Simulation summary

crystal; symmetry; system; theory; remark; result
formation of the MoFCl⁺/O⁻ ion pair in electron collisions with free MoOFCl molecules; -; -; ωB97M-V//ωB97X-D3(BJ); not checked against measurements; thermodynamic energy threshold E_thr at 0 K 13.87 eV
OSiO* ⟶ SiO* + O* at the Si-terminated (011) facet of IrSi (lattice constants b < a < c); -; -; RPBE//rev-vdW-DF2; -; transition-state energy relative to the adsorbed reactant 1.20 eV
diamond cubic Si; Fd-3m; vacancy of Si next to interstitial O, charge +1, spin 1/2, about C2v symmetry, nucleus: Si with 4 Si at 2.35 to 2.37 Å, 3.63 Å from the atom with the most spin, mean of 4 alike; DD-PBE0 on HSE06 geometries; the isotropic part lacks core polarization; "isotropic HFCC of ²⁹Si -15.0 MHz; anisotropic ²⁹Si hyperfine constant b (A∥ = a + 2b) -1.86 MHz"
MnP-type NiSi with Mn substituted on Ni sites at the (110) twin boundary; -; one solute atom per 0.68 nm²; RPBE; "not checked against measurements; the fracture surfaces are metastable"; Rice-Wang embrittlement energy per solute atom, signed negative for embrittlers and positive for cohesion enhancers, solute at its lowest-energy site on either fracture surface 0.43 eV
amorphous SiO2 with 4.1 OH/nm²; -; "reaction O-[C5H13O2Si]* + MoCl5 → O-MoCl4* + [C5H13O2Si]Cl at a full inhibitor layer of trimethoxy(propyl)silane (bound by Si(nPr)(OMe)3 + H* → SiC5H13O2* + CH4O; 2.8 per nm²), less one molecule per cell,, 1.45 nm² cell, gas at 10 Pa"; transition-state theory on r2SCAN+rVV10; "not checked against measurements; one patch of a glass that a learned potential made; the slab has a lower form; with estimated vibrations"; "common logarithm of the net per-site reaction rate in s⁻¹ at 250 °C, competition from other reactions ignored -14.1; common logarithm of the net per-site reaction rate in s⁻¹ at 400 °C, competition from other reactions ignored -11.2; common logarithm of the net per-site reaction rate in s⁻¹ at 550 °C, competition from other reactions ignored -9.3"
4H-SiC; -; C-C pair (C(i)–C(i)), 4H polytype, charge +1, spin 1/2, about Cs symmetry, nucleus: C with 4 Si at 1.80 to 1.90 Å, 2.8 Å from the atom with the most spin, mean of 2 alike; HSE06; -; "smallest-magnitude principal value of the ¹³C hyperfine tensor 11.0 MHz; ¹³C hyperfine principal value A2 (intermediate in magnitude) 11.3 MHz; principal ¹³C hyperfine coupling constant of largest magnitude 32.7 MHz; part of the ¹³C hyperfine constant a_iso due to core-electron spin polarization -7.65 MHz"
clean Ru(0001); -; reaction Mo(MeCp)(CO)2(NO) → Mo(MeCp)(CO)2* + NO* (Mo(MeCp)(CO)2(NO) = dicarbonyl(methylcyclopentadienyl)(nitrosyl)molybdenum), 1.01 nm² cell, gas at 10 Pa; transition-state theory on optB88-vdW//r2SCAN+rVV10; "r2SCAN+rVV10 missed its lab check on sticking probabilities; the product can fall back, so it assumes a further step that takes 1 s; with estimated vibrations"; "common logarithm of the net per-site reaction rate in s⁻¹ at 150 °C, competition from other reactions ignored -3.6; common logarithm of the net per-site reaction rate in s⁻¹ at 250 °C, competition from other reactions ignored -2.6; common logarithm of the net per-site reaction rate in s⁻¹ at 350 °C, competition from other reactions ignored -1.9; common logarithm of the net per-site reaction rate in s⁻¹ at 450 °C, competition from other reactions ignored -1.4"
gaseous Si(CH2Ph)Cl3⁺; -; doublet, cation of: (benzyl)trichlorosilane; ωB97X-D3(BJ); -; largest Cl–Si–Cl bond angle 112 degrees
bare TiN(100) versus amorphous Si3N4 with 4.3 NH2 and 4.3 NH per nm²; -; "initial uptake of bis(ethylcyclopentadienyl)ruthenium after the inhibitor hexamethyldisilazane (100 Pa; a layer with a one-molecule gap in each cell wherever it stays), precursor at 10 Pa"; transition-state theory on r2SCAN+rVV10 (no better than guessing on published processes); "this method missed its lab check on sticking probabilities; first steps on ideal surfaces, not a film's selectivity; one patch of a glass that a learned potential made; the slab has a lower form; this approach missed its lab check on selectivity; uptake on Si3N4 is rough; uptake on TiN(100) is rough"; "log₁₀ of the uptake selectivity ratio, TiN(100) over Si3N4, at 250 °C 18.7; log₁₀ of the uptake selectivity ratio, TiN(100) over Si3N4, at 350 °C 15.8"
wurtzite AlN; -; Pt-on-Al substitution (PtAl), neutral, 3 unpaired electrons; HSE06 (partly with r2SCAN force constants) + T-matrix; "not checked against measurements; leaves out scattering by the defect's spin or reorientation"; resonance frequency for phonon scattering 2.3 THz
clean Si(001)-2×1; -; "reaction AsH3(g) → AsH2* + H* (dissociative adsorption; AsH2 goes to the Si atom and H to the Sb atom) at the two atoms of one dimer (bare Si and bare Sb), 2.36 nm² cell"; transition-state theory on RPBE//r2SCAN+rVV10; "r2SCAN+rVV10 missed its lab check on barriers; a barrierless path may exist; a lower path may exist"; "log10(rate/s⁻¹) per free site from the gas at 1 Torr, 400 °C -2.7; log10(rate/s⁻¹) per free site from the gas at 1 Torr, 600 °C -1.3; log10(rate/s⁻¹) per free site from the gas at 1 Torr, 800 °C -0.4; log10(rate/s⁻¹) per free site from the gas at 1 Torr, 1000 °C 0.2"
bare Mo(110); -; "reaction MoOCl4 → MoOCl3* + Cl* at a full inhibitor layer of pyridine (bound by pyridine → C5H4N* + ½ H2; 4.6 per nm²), 1.54 nm² cell"; optB88-vdW//r2SCAN+rVV10; "not checked against measurements; a higher saddle may lie on the way; the top may be a constrained point on the way into the layer"; apparent barrier (transition state vs. separated reactants) -0.39 eV